{"compound": "complexation of aqueous [NbO(C2H3O2)(OH)2(H2O)2] by C2H4O2 to form [NbO(C2H3O2)(C2H4O2)(OH)2(H2O)] with loss of H2O", "system": "ligand, in any protonation state: acetate", "method": "r2SCAN-D4/SMD//B3LYP-D4 with no outer waters", "remark": "not checked against measurements, and ωB97M-V/SMD's mean absolute error on binding constants is 9.3 log units", "log K at 25 °C": -1.5}